First-principles data

With PBEsol, we obtain for orthorhombic ordered Rb$_{0.5}$Na$_{0.5}$LiO (#31) a mean bond length at the Na site for 18-fold coordination of 3.316 angstrom.